{"formula": "YAl7N8", "sg": "Cm", "case": "(021) surface, ending in YAl3N4 over N, from the bulk band edges", "xc": "DFT (r2SCAN)", "E_vac − E_VBM [eV]": 4.28}